DFT results

Formula; System; Method; Remark; Minimum pseudocubic lattice parameter [Å]; Median of the three pseudocubic lattice parameters [Å]; Long-axis lattice parameter of the pseudocubic cell [Å]
t-phase Hf0.5Zr0.5O2 (space group P42/nmc) with 3.12 cation% Y and 3.12 cation% P; stress-free, one quasi-random Hf15Zr15YPO64 cell; DFT (PBEsol); not checked against measurements; 5.063; 5.069; 5.169